At the r²SCAN level, orthorhombic W2RuIr (space group No. 51) shows an asymmetry parameter of the electric field gradient at Ru of 0.18, an iridium electric field gradient (Vzz) of -1.67 ×10²¹ V/m² and an asymmetry parameter of the electric field gradient at Ir of 0.31.